First-principles data

## HfF4(100) + 1 HfF4 unit, reaction Hf* + 4 F* + CO(g) → HfF4(CO)(g) at the added Hf atom (originally bonded to 6 F), periodic surface cell, 1.52 nm² in area
r2SCAN+rVV10 results
remark: not checked against measurements
ΔE_rxn per atom removed (overall reaction): 1.75 eV

## bulk CaF2 [Fm-3m], etch reaction CaF2(s) + 2 pyridine(g) → CaF2(py)2(g) (py = pyridine)
ωB97M-V//r2SCAN+rVV10 results
remark: only r2SCAN+rVV10 has a lab check's verdict
ΔE_rxn per atom removed (overall reaction): 2.53 eV

## ZnF2(s) [P42/mnm], etch reaction ZnF2(s) + N2H4(g) → ZnF2(N2H4)(g)
HSE06-D3(BJ)//r2SCAN+rVV10 results
remark: only r2SCAN+rVV10 has a lab check's verdict
ΔE_rxn per atom removed (overall reaction): 1.55 eV

## InF3 (01-12), reaction In* + 3 F* + H2O(g) → In vacancy + InF2(OH)(g) + HF(g) at a top In atom (originally bonded to 6 F), periodic surface cell, 1.17 nm² in area
r2SCAN+rVV10 results
remark: this method missed its lab check on which materials etch
ΔE_rxn per atom removed (overall reaction): 5.32 eV

## ZrF4 (amorphous), reaction Zr* + 4 F* + 2 HNMe2(g) → Zr vacancy + ZrF2(NMe2)2(g) + 2 HF(g) at a top Zr atom (originally bonded to 6 F), periodic surface cell, 1.39 nm² in area
HSE06-D3(BJ)//r2SCAN+rVV10 results
remark: r2SCAN+rVV10 missed its lab check on which materials etch; one site of one small amorphous model
ΔE_rxn per atom removed (overall reaction): 4.92 eV

## β-ZrF4(100) + 1 ZrF4 unit, reaction Zr* + 4 F* + 2 Si(CH3)3(OCH3)(g) → ZrF2(OCH3)2(g) + 2 SiF(CH3)3(g) at the added Zr atom (originally bonded to 6 F), periodic surface cell, 1.54 nm² in area
r2SCAN+rVV10 results
remark: this method missed its lab check on which materials etch
ΔE_rxn per atom removed (overall reaction): 1.78 eV

## fluorinated monoclinic HfO2(-111) surface at a F coverage of 18.3 nm⁻², reaction Hf* + 4 F* + 2 SiBr4(g) → Hf vacancy + HfF2Br2(g) + 2 SiFBr3(g) at a top Hf atom (originally bonded to 6 F; already out on the surface, 6.3 Å from its lattice site), restructured surface, 1.31 nm² supercell
r2SCAN+rVV10 results
remark: this method missed its lab check on which materials etch; the surface has many rebuilt forms, and lower ones may exist; the surface is metastable, as it has a lower form
ΔE_rxn per atom removed (overall reaction): 1.86 eV

## fluorinated α-Al2O3(0001) with 10.2 F/nm², reaction Al* + 3 F* + 2 iPrOH(g) → Al vacancy + AlF(OiPr)2(g) + 2 HF(g) at a top Al atom (originally bonded to 3 F and 3 O), restructured surface, 1.37 nm² supercell
RPBE//r2SCAN+rVV10 results
remark: r2SCAN+rVV10 missed its lab check on which materials etch; the surface has many rebuilt forms, and lower ones may exist
ΔE_rxn per atom removed (overall reaction): 3.91 eV

## α-AlF3(01-12) at its sixfold site, reaction Al* + 3 F* + 2 PEt3(g) → Al vacancy + AlF3(PEt3)2(g) at a top Al atom (originally bonded to 6 F), 1.92 nm² cell
RPBE//r2SCAN+rVV10 results
remark: not checked against measurements
ΔE_rxn per atom removed (overall reaction): 1.77 eV

## ScF3(100) at its fivefold site, reaction Sc* + 3 F* + 3 HNMe2(g) → Sc vacancy + Sc(NMe2)3(g) + 3 HF(g) at a top Sc atom (originally bonded to 5 F), periodic surface cell, 1.62 nm² in area
r2SCAN+rVV10 results
remark: this method missed its lab check on which materials etch; includes a rearrangement of the surface; the vacancy's form may be peculiar to r2SCAN+rVV10
ΔE_rxn per atom removed (overall reaction): 9.51 eV

## CuO(s) [P21/c], etch reaction CuO(s) + 2 HCl(g) + 2 PMe3(g) → CuCl2(PMe3)2(g) + H2O(g)
rev-vdW-DF2//r2SCAN+rVV10 results
remark: only r2SCAN+rVV10 has a lab check's verdict; r2SCAN+rVV10 distorts this crystal's cell
ΔE_rxn per atom removed (overall reaction): -2.38 eV

## MnCl2 (10-14), reaction Mn* + 2 Cl* + H(Me2amd)(g) → Mn vacancy + MnCl(Me2amd)(g) + HCl(g) (Me2amd = N,N'-dimethylacetamidinate) at a top Mn atom (originally bonded to 5 Cl), periodic surface cell, 1.58 nm² in area
HSE06-D3(BJ)//r2SCAN+rVV10 results
remark: r2SCAN+rVV10 missed its lab check on which materials etch
ΔE_rxn per atom removed (overall reaction): 3.39 eV

## bulk SnF4 [I4/mmm], etch reaction SnF4(s) + 2 Hacnac(g) → SnF2(acnac)2(g) + 2 HF(g) (acnac = 4-iminopent-2-en-2-olate)
r2SCAN+rVV10 results
ΔE_rxn per atom removed (overall reaction): 1.03 eV

## LaCl3(s) [P63/m], etch reaction LaCl3(s) + PEt3(g) → LaCl3(PEt3)(g)
r2SCAN+rVV10 results
ΔE_rxn per atom removed (overall reaction): 2.13 eV

## α-PdCl2(110), reaction Pd* + 2 Cl* + 2 THF(g) → Pd vacancy + PdCl2(THF)2(g) at a top Pd atom (originally bonded to 4 Cl), 1.55 nm² cell
rev-vdW-DF2//r2SCAN+rVV10 results
remark: not checked against measurements
ΔE_rxn per atom removed (overall reaction): 2.32 eV

## GaF3 (amorphous), reaction Ga* + 3 F* + 3 HCOOH(g) → Ga vacancy + Ga(HCOO)3(g) + 3 HF(g) at a top Ga atom (originally bonded to 5 F), periodic surface cell, 1.39 nm² in area
HSE06-D3(BJ)//r2SCAN+rVV10 results
remark: r2SCAN+rVV10 missed its lab check on which materials etch; one site of one small amorphous model
ΔE_rxn per atom removed (overall reaction): 2.19 eV

## BaF2(s) [Fm-3m], etch reaction BaF2(s) + pyridine(g) → BaF2(py)(g) (py = pyridine)
RPBE//r2SCAN+rVV10 results
remark: only r2SCAN+rVV10 has a lab check's verdict
ΔE_rxn per atom removed (overall reaction): 2.26 eV

## MgCl2 (10-14), reaction Mg* + 2 Cl* + CNCH3(g) → Mg vacancy + MgCl2(CNCH3)(g) at a top Mg atom (originally bonded to 5 Cl), periodic surface cell, 1.56 nm² in area
ωB97M-V//r2SCAN+rVV10 results
remark: not checked against measurements
ΔE_rxn per atom removed (overall reaction): 2.37 eV

## Ga2O3(s) [C2/m], etch reaction 1/2 Ga2O3(s) + 3 HCl(g) + 2 N2H4(g) → GaCl3(N2H4)2(g) + 1.5 H2O(g)
rev-vdW-DF2//r2SCAN+rVV10 results
remark: only r2SCAN+rVV10 has a lab check's verdict
ΔE_rxn per atom removed (overall reaction): -2.42 eV

## SrF2 (111), reaction Sr* + 2 F* + 2 C2H6(g) → Sr vacancy + Sr(C2H5)2(g) + 2 HF(g) at a top Sr atom (originally bonded to 7 F), periodic surface cell, 1.29 nm² in area
rev-vdW-DF2//r2SCAN+rVV10 results
remark: r2SCAN+rVV10 missed its lab check on which materials etch
ΔE_rxn per atom removed (overall reaction): 11.89 eV